Calculations on an In atom (bonded to 5 O at 2.04 to 2.48 Å; 4.1 Å from the defect's centre; 1.1 Å into the amorphous In3GaZn2O8 from the interface) at an O vacancy with added H (charge +3; 1.2 Å into the amorphous In3GaZn2O8 from the interface) in a stack of amorphous Al₂O₃/amorphous In₃GaZn₂O₈ heterostructure with PBEsol ΔSCF on HSE06 geometries (remark: atoms' shifts narrowly missed their lab check; one small model of the interface; includes a wider rearrangement of the stack; atoms move off their sites; the passivant doesn't stay bonded at the defect; a final state kept from drawing electrons into an empty level) yield a change in the same atom's In 3d binding energy on introducing the defect of 0.82 eV, an In 3d chemical shift due to initial-state effects, relative to the same atom in the defect-free system of 0.99 eV and a final-state (screening) contribution to the In 3d binding energy shift relative to the same atom in the defect-free structure of -0.17 eV. Calculations on an In atom (with a share of the trapped electrons; neighbours O at 2.14, 2.26, 2.27 and 2.34 Å; nearest metal In at 3.00 Å; 4.72 Å from the defect) at interstitial H (charge -1; as a hydroxyl; nearest metals In at 2.4 Å, Zn at 2.4 Å, In at 2.5 Å, Ga at 2.6 Å and In at 3.1 Å) in In-Ga-Zn oxide (amorphous, 3:2:1 metal atomic ratio) with HSE06 ΔSCF on r2SCAN geometries (remark: not checked against measurements; a learned potential made the glass; metals trap two of the electrons, and in HSE06 such forms are almost never as stable as charge +1; without the cell's charged background, about 0.2 eV higher per unit of positive charge) yield an In 3d BE shift vs. mean In BE of the defect-free film of -0.41 eV. With r2SCAN ΔSCF, we obtain for an In atom (neighbours O at 2.07, 2.13, 2.15, 2.17 and 2.17 Å; nearest metal Ga at 3.08 Å; 3.81 Å from the defect) at interstitial H (charge +1; as a hydroxyl; nearest metals Zn at 2.6 Å, In at 2.6 Å, In at 2.7 Å, Zn at 2.9 Å and Ga at 3.2 Å) in a-InGaZnO₄ (cooling rate 270 K/ps) (remark: not checked against measurements; a learned potential made the glass; includes a lasting rearrangement of the glass; without the cell's charged background, about 0.2 eV higher per unit of positive charge) an In 3d BE shift vs. mean In BE of the defect-free film of 0.36 eV. Calculations on an In atom (with a share of the trapped electrons; neighbours O at 2.06, 2.09 and 2.13 Å; nearest metal Zn at 2.76 Å; 1.78 Å from the defect) at an O vacancy (charge 0; the missing O was bonded to 1 In and 2 Zn; nearest metals Zn at 1.6 Å, Zn at 1.7 Å, In at 1.8 Å, Zn at 2.8 Å and In at 3.0 Å) in amorphous In-Ga-Zn oxide (In:Ga:Zn = 1:1:4) with r2SCAN ΔSCF (remark: not checked against measurements; a learned potential made the glass) yield an In 3d BE shift vs. mean In BE of the defect-free film of -0.53 eV. Calculations on an In atom (with a share of the trapped electrons; neighbours O at 2.16, 2.17, 2.18 and 2.26 Å; nearest metal In at 2.92 Å; 2.58 Å from the defect) at interstitial H (charge -1; as a hydroxyl; nearest metals In at 2.6 Å, In at 2.7 Å, In at 2.7 Å, In at 2.7 Å and In at 2.9 Å) in amorphous In2O3 with HSE06 ΔSCF on r2SCAN geometries (remark: not checked against measurements; a learned potential made the glass; it may ionize in a larger cell; metals trap two of the electrons, and in HSE06 such forms are almost never as stable as charge +1; without the cell's charged background, about 0.2 eV higher per unit of positive charge) yield an In 3d BE shift vs. mean In BE of the defect-free film of -0.42 eV. Calculations on an In atom (with a share of the trapped electrons; neighbours O at 2.13, 2.19 and 2.25 Å; nearest metal Ga at 2.88 Å; 2.83 Å from the defect) at interstitial H (charge -1; as a hydroxyl; nearest metals Ga at 2.4 Å, Ga at 2.4 Å, In at 2.8 Å, Ga at 2.9 Å and Ga at 3.0 Å) in In-Ga-Zn oxide (amorphous, 1:2:1 metal atomic ratio) with LAK ΔSCF on r2SCAN geometries (remark: not checked against measurements; a learned potential made the glass; it may ionize in a larger cell; metals trap two of the electrons, and in HSE06 such forms are almost never as stable as charge +1; includes a lasting rearrangement of the glass; without the cell's charged background, about 0.2 eV higher per unit of positive charge) yield an In 3d BE shift vs. mean In BE of the defect-free film of -0.91 eV. Calculations on an In atom (with a share of the trapped electrons; neighbours O at 2.12, 2.14, 2.16 and 2.45 Å; nearest metal Zn at 2.75 Å; 3.15 Å from the defect) at interstitial H (charge -1; as a hydroxyl; nearest metals Zn at 2.4 Å, Zn at 2.4 Å, Ga at 2.8 Å, In at 2.9 Å and Ga at 3.0 Å) in In-Ga-Zn oxide (amorphous, 2:1:1 metal atomic ratio) with HSE06 ΔSCF on r2SCAN geometries (remark: not checked against measurements; a learned potential made the glass; it may ionize in a larger cell; metals trap two of the electrons, and in HSE06 such forms are almost never as stable as charge +1; without the cell's charged background, about 0.2 eV higher per unit of positive charge) yield an In 3d BE shift vs. mean In BE of the defect-free film of -0.36 eV. With HSE06 ΔSCF on r2SCAN geometries, we obtain for an In atom (neighbours O at 2.07, 2.12, 2.15 and 2.16 Å; H at 1.89 Å; nearest metal In at 3.30 Å; 1.9 Å from the defect) at an O vacancy holding one H (charge -1; as H on metal; the missing O was bonded to 3 In and 1 Ga; nearest metals In at 1.8 Å, Ga at 1.9 Å, In at 2.4 Å, In at 2.8 Å and In at 3.4 Å) in In-Ga-Zn oxide (amorphous, 10:1:1 metal atomic ratio) (remark: not checked against measurements; a learned potential made the glass; it may ionize in a larger cell; metals trap two of the electrons, and in HSE06 such forms are almost never as stable as charge +1; without the cell's charged background, about 0.2 eV higher per unit of positive charge) an In 3d BE shift vs. mean In BE of the defect-free film of -0.20 eV.